Calculated properties

Compound	Case	Functional	Remark	Parent bulk phase energy with the monoclinic (P21/c) bulk set to zero [meV per cation]
freestanding (101)-oriented ZrO2 thin film 8 cation layers thick, cut from the ferroelectric orthorhombic Pca2_1 phase	c as the polar axis, uptake of 1 H2O per surface in a 37 Å² cell	r2SCAN on r2SCAN+rVV10 geometries	not checked against measurements	50.0
a free-standing (001) film of 6 cation layers cut from polar orthorhombic (Pca21) HfO2	polar axis c, with 4 H2O taken up on each face per 26 Å² cell, faces named by its polarization as cut	r2SCAN+rVV10	not checked against measurements	44.8
a free-standing (001) film of 6 cation layers cut from polar orthorhombic (Pca21) Hf0.5Zr0.5O2	polar axis c, Hf and Zr in alternate planes, with 1 × (O²⁻ added on the positive face and O²⁻ taken off on the negative face) per 26 Å² cell, faces named by its polarization as cut	r2SCAN on r2SCAN+rVV10 geometries	not checked against measurements	55.3